First-principles data

r2SCAN+rVV10 run on amorphous SiO2 slab bearing 4.1 surface Si-CH3 groups per nm², full inhibitor layer of aniline (bound by aniline → C6H6N* + H*, opening a bond of the surface), inhibitor coverage 2.8 nm⁻² (molecules), 1.45 nm² cell (remark: one patch of a glass that a learned potential made; sensitive to the site; the slab may have a lower form; this layer may not form) finished: average length of the N–Si bonds anchoring the molecules to the surface = 1.73 angstrom, mean charge of a molecule's largest adsorbed fragment from Bader analysis = -0.79 e, μ_cell(inhibited) − μ_cell(uninhibited), positive for the positive end outward = -0.01 e Å
r2SCAN+rVV10 run on amorphous Si3N4 surface with 4.3 NH2 nm⁻² and 4.3 NH nm⁻², full inhibitor layer of pyrrole (bound by pyrrole → C4H4N* + H*, opening a bond of the surface), inhibitor coverage 1.7 nm⁻² (molecules), 1.16 nm² cell (remark: one more molecule would fit; one patch of a glass that a learned potential made; sensitive to the site; the slab has a lower form; this layer may not form) finished: average length of the N–Si bonds anchoring the molecules to the surface = 1.76 angstrom, mean charge of a molecule's largest adsorbed fragment from Bader analysis = -0.83 e, μ_cell(inhibited) − μ_cell(uninhibited), positive for the positive end outward = -0.35 e Å
r2SCAN+rVV10 run on Si(100)-2×1:H, with a single H on every dimer atom, inhibitor layer of aniline (bound by aniline → C6H6N* + H*, opening a bond of the surface), inhibitor coverage 0.8 nm⁻² (molecules), 1.18 nm² cell (remark: this layer may not form) finished: average length of the N–Si bonds anchoring the molecules to the surface = 1.74 angstrom, mean charge of a molecule's largest adsorbed fragment from Bader analysis = -0.79 e, μ_cell(inhibited) − μ_cell(uninhibited), positive for the positive end outward = 0.04 e Å